Ba3Sc4O9 in R-3m
functional: HSE06
lattice constant a: 5.779 Å
lattice constant c: 23.80 Å

Mg₃ZrAu₂ in #26, (110) slab, film 12.1 angstroms in thickness
functional: HISS
theoretical band gap: 0.00 eV

YRh₄B₄ in #137, substitutional N impurity at the B site, 1 in every 16 substituted
functional: rev-vdW-DF2
remark: doubtful: it includes the strain energy of another functional's geometry
substitution energy: 1.25 eV

CdSnSb2 in I-42d, (110) surface, 9.2 Å film
functional: r2SCAN
electron affinity: 4.40 eV

PdZrSb2 in P4/nmm
functional: HSE06
remark: doubtful: it includes the strain energy of another functional's geometry
formation energy: -0.71 eV/atom

ZrTiNb₂Ni₄Si₈ in #107
functional: r2SCAN
formation energy: -0.59 eV/atom

CaAl2Te4 in P4/nbm, (100) surface, 8.0 Å film
functional: r2SCAN+D4
theoretical band gap: 2.40 eV

BaSrPtSi in #160
functional: PBEsol
lowest optical phonon at the zone centre (negative if imaginary): 65.63 cm⁻¹

Au₃Ag₇Sn in #156, neutral antisite Au on the Ag sublattice (next to 7 Ag, 2 Au and 2 Sn), 33-site supercell, all Δμ = 0 relative to the elemental phases
functional: optB88-vdW
remark: doubtful: it includes the strain energy of another functional's geometry
formation energy: -0.13 eV

FeSi-type RuSi in P213, Cd substituting for Si, 1 in 16
functional: HSE06
remark: doubtful: it includes the strain energy of another functional's geometry
substitution energy: 3.94 eV

Zr₆AlGa₂N₃ in #12
functional: PBEsol
density of states within about 0.4 eV of the Fermi level: 0.375 states/eV per atom
shear modulus (Hill average): 84.20 GPa
Young's modulus (Hill average): 212.9 GPa
highest zone-centre vibration of the computed cell: 529.1 cm⁻¹
energy of mixing from Zr2GaN and Zr2AlN in the R-3m structure: 3.704 meV/atom
Poisson's ratio (Hill average): 0.264

La₃Mo₂WN₆ in #12
functional: PBEsol
remark: doubtful: it relaxed to a cell whose proportions differ from the given one's by over 8%
longitudinal speed of sound in a polycrystal: 6.476 km/s
transverse speed of sound in a polycrystal: 3.785 km/s
elastic Debye temperature: 518.7 K

Ag2FeGeSe4 in Pm
functional: r2SCAN
theoretical widest gap near the Fermi level: 0.505 eV
theoretical gap between filled and empty levels: 0.505 eV

LiCrBr₄ in #10, 2D slab, 1 layer thick
functional: vdW-DF-C09
hole mass (harmonic mean over directions): 0.907 m_e
largest spin moment on one atom: 3.049 μB

Bi2Se2Te, sheet
functional: r2SCAN
remark: doubtful
electron affinity: 4.48 eV

InGaAlAs₃ in #5, substitutional Sn impurity at the As site (next to 1 Al, 1 Ga and 2 In), 1 in every 18 substituted
functional: N12
remark: doubtful: it includes the strain energy of another functional's geometry
substitution energy: 1.73 eV

Ti₂Rh₆B in #225, (111) slab, film 4.5 angstroms in thickness
functional: HISS
remark: doubtful: it includes the strain energy of another functional's geometry
surface energy: 2.47 J/m2

Y₂PtAl₆Ge₄ in #166, substitutional Zn impurity at the Ge site (7-fold site), 1 in every 16 substituted
functional: r2SCAN
substitution energy: 0.93 eV

PtNi₂Cu₃ in #8
functional: BEEF-vdW
remark: doubtful: it includes the strain energy of another functional's geometry
formation energy: 0.01 eV/atom

LaCoAs₂ in #129, neutral Co vacancy, 32 atoms/cell
functional: PBEsol
density of states within about 0.4 eV of the Fermi level: 0.653 states/eV per atom
spin polarisation near the Fermi level: 6.24 %
net spin moment of the cell: 2.397 μB
largest spin moment on one atom: 0.566 μB

Pt5Ge in C2/m, (110) surface, 8.9 Å film
functional: r2SCAN
density of states within about 0.2 eV of the Fermi level: 0.865 states/eV per atom

B-niobia in #15, substitutional Sc impurity at the Nb site, 1 in every 8 substituted
functional: r2SCAN+rVV10
net spin moment of the cell: 2 μB
largest spin moment on one atom: 0.741 μB

Ta₄Mo in #166, (101̄1) slab, film 11.5 angstroms in thickness
functional: PBEsol
work function: 3.74 eV

metallic silver
functional: SCC-DFTB (tight binding)
density of states within about 0.2 eV of the Fermi level: 0.337 states/eV per atom
mean Fermi velocity: 11.68 10⁵ m/s